* monoclinic O6 Sn1 Ta2 (space group #12): PBEsol E_f -2.5 eV/atom
* antiperovskite Sm3AlC, silicon-for-aluminum substitution, 1 in 8: HSE06 DOS within ~0.4 eV of EF 0.501 states/eV per atom, spin polarization ratio near the Fermi energy 19.66 %, net spin magnetization integrated over the cell 122.7 μB, maximum spin magnetic moment on a single atom 5.025 μB
* Mg3ScAlSiO8 (space group Cm): PBEsol E_f -2.9 eV/atom
* pyrochlore-type La2Zr2O7, silicon-for-oxygen substitution (next to 4 La), 1 in 28: r²SCAN (remark: doubtful: a label or description may not fit the structure that was computed) average bond length at the dopant site (4 nearest neighbors) 2.585 Å
* orthorhombic Cd1 Hg2 S2 Se1(010) (space group #36), 10.9 Å film: Stillinger-Weber (force field) surface energy 0.6 J/m²
* hexagonal Te2 V1 Zr6 (space group #189), bromine-for-tellurium substitution, 25% Br: r²SCAN DOS within ~0.4 eV of EF 0.874 states/eV per atom
* rhombohedral Ca1 Mg1 P2 Se6 (space group #146), two-dimensional crystal, 3 layers: rVV10 ionization potential 6.3 eV
* monoclinic Pd4 Pt1 Ta2(100) (space group #12), 13.3 Å film: HSE06 (remark: doubtful: it includes the strain energy of another functional's geometry) surface energy 2.2 J/m²
* monoclinic Ni5 Ta2 (space group #15), neutral interstitial tantalum, 28-atom cell: r2SCAN+rVV10 DOS within ~0.4 eV of EF 0.645 states/eV per atom
* MgHgZn2Te4 (space group P3m1): PET-OMat-S+D3(BJ) (machine-learned potential) Voigt–Reuss–Hill shear modulus 15.75 GPa, Hill-averaged Young's modulus 42.04 GPa, C11 63.86 GPa, C12 35.57 GPa, C13 25.18 GPa, C33 82.31 GPa
* monoclinic Au2 Pb3 Sn1 Sr3 (space group #8): r²SCAN bulk modulus B 41 GPa
* cubic Al2 Cu1 Rh1 (space group #225), neutral rhodium vacancy, 32-atom cell, from the pure elements: TM (remark: doubtful: it includes the strain energy of another functional's geometry) formation energy E_f 2.3 eV